hexagonal silicon carbide (P6$_{3}$mc, No. 186), substitutional Ga on the Si site at the C core of the basal 90° Shockley partial dislocation, 4H polytype, Burgers vector 1/3⟨1-100⟩, line along ⟨11-20⟩, glide plane (0001), core structure: glide set, with the single-period reconstruction, one defect per 12.3 Å of line by DFT-r2SCAN -> shortest bond length of Ga at the dislocation core in the -1 charge state 2.00 Å, Löwdin charge on Ga at the dislocation core in charge state -1 0.54 e, lowest-energy site to core center distance (q = -1) 3.1 Å, excess Voronoi volume, in the undecorated dislocation core, of the lowest-energy site for defect charge -1 6.3 %